{"compound": "Li₂GaRhO₄", "space_group": "P2/m", "method": "r²SCAN", "directionally averaged hole effective mass (harmonic mean) [m_0]": 1.994}